When I<sub>Br</sub><sup>×</sup> in a sheet of Bi<sub>2</sub>O<sub>2</sub>BrI (24-atom simulation cell) is calculated with HSEsol, the calculated largest spacing between adjacent energy levels near the Fermi level is 2.211 eV and the calculated energy of the lowest unoccupied state relative to the highest occupied state is 2.211 eV.

We ran MACE-MPA-0 (machine-learned potential) on V substituting for Zr in ZrTe (P-6m2) (1 in 18) and found that its substitutional energy is 2.19 eV.

We ran r²SCAN+SOC on the (010) surface of InGaS2Se (Cm) (5.7 Å film) and found that its electron affinity is 4.08 eV.

We ran GGA-PBEsol on the (100) surface plane of Sr<sub>2</sub>CdSb<sub>2</sub> (#36) (slab thickness = 4.7 Å) and found that its ionisation energy is 3.93 eV.

We ran HSE on the (010) surface of LaBiO3 (P21/c) (6.3 Å film) and found that its calculated minimum vertical band gap is 3.805 eV.

When TiP2O6F2 (P-3m1) is calculated with mTASK (remark: doubtful), the m<sub>e</sub>* is 1.64 m₀.

When Ti8Ta4CoNi3 (I4/mmm) is calculated with EAM (force field) (remark: doubtful: it relaxed to a cell whose proportions differ from the given one's by over 8%), the mean atomic volume is 16.1 Å^3/atom.

We ran rev-vdW-DF2 on Cr<sub>Si</sub> (site 1 of 2) in SiSe<sub>2</sub> (#14) (sublattice concentration 1/8) and found that its total magnetization of the cell is 2 μ_B and its highest spin moment of any atom is 2.027 μ_B.

We ran optB88-vdW on As<sub>Pd</sub><sup>×</sup> in Sr<sub>3</sub>Pd<sub>2</sub>As<sub>3</sub> (#11) (32-atom simulation cell) and found that its density of states within about 0.4 eV of the Fermi energy is 0.333 states/eV per atom.

We ran r²SCAN on the (100) surface of Cs2AuBr7 (I4/mmm) (4.0 Å film) and found that its calculated minimum vertical band gap is 0.882 eV.

We ran GGA-PBEsol on a (110) film of Ta4WMo (about 9 Å thick, with Cr for the outermost W) (remark: doubtful) and found that its highest spin moment of any atom is 0.242 μ_B.

We ran BEEF-vdW on a neutral Nb-on-W antisite (site 2 of 3) in TaNb4W5 (P4/mmm) (40-atom cell, from the pure elements) (remark: doubtful: it includes the strain energy of another functional's geometry) and found that its E<sub>form</sub> is 0.21 eV.

When Ni<sub>Sn</sub> in stannite Cu<sub>2</sub>CdSnSe<sub>4</sub> (#121) (sublattice concentration 1/4) is calculated with TM (remark: doubtful: the moment doesn't fit the electron count, so bands are partly filled on this k-mesh), the calculated energy of the lowest unoccupied state relative to the highest occupied state is 0.000 eV.

In the lab, bulk Ir (phase not stated) shows a band gap of 0 eV (metallic, no gap). We ran HISS on the (0001) surface of Ir (P63/mmc) (15.5 Å film) and found that its calculated E<sub>gap</sub> is 0.00 eV.

We ran LDA on a neutral In-on-Al antisite (next to 11 Al and 1 In) in InAl8 (I4/mmm) (27-atom cell, Al-rich) (remark: doubtful: it includes the strain energy of another functional's geometry) and found that its E<sub>form</sub> is -0.07 eV.

We ran HSE12 on IrRhZnGa (#216) and found that its density of states within about 0.2 eV of the Fermi energy is 0.188 states/eV per atom and its ⟨v<sub>F</sub>⟩ is 11.85 10⁵ m/s.

When V<sub>Al</sub><sup>×</sup> (next to 3 As and 1 Sb) in InAl<sub>3</sub>As<sub>3</sub>Sb (#1) (32-atom cell, chemical potentials of the pure elements) is calculated with HSE (remark: doubtful: it includes the strain energy of another functional's geometry), the E<sub>form</sub> is 4.48 eV.

We ran r²SCAN+D3(BJ) on Ti<sub>2</sub>InGa (#123) and found that its density of states within about 0.2 eV of the Fermi energy is 0.662 states/eV per atom and its ⟨v<sub>F</sub>⟩ is 3.614 10⁵ m/s.

We ran HSE on H<sub>i</sub><sup>×</sup> in La<sub>2</sub>Ir<sub>4</sub>Sn<sub>3</sub>Ge (#115) (30-atom simulation cell) and found that its density of states within about 0.4 eV of the Fermi energy is 0.379 states/eV per atom.

We ran GGA-PBEsol on NbRu<sub>2</sub>Cu (#123) and found that its density of states within about 0.4 eV of the Fermi energy is 0.907 states/eV per atom.

We ran HSE on the (001) surface plane of GaAl<sub>4</sub>N<sub>5</sub> (#71) (slab thickness = 7.2 Å) and found that its calculated E<sub>gap</sub> is 1.77 eV.

When Ta<sub>6</sub>MoW<sub>4</sub>Co (#44) is calculated with GGA-PBEsol, the formation energy per atom is -0.11 eV per atom.

When ZrTa8Nb2 (C2/m) is calculated with GGA-PBEsol (remark: without LO-TO splitting), the highest Γ-point phonon frequency is 192 cm^-1.

We ran GGA-PBEsol on Eu<sub>2</sub>PI (#166) and found that its spin polarization ratio near the Fermi energy is 97.10 % and its highest spin moment of any atom is 6.769 μ_B.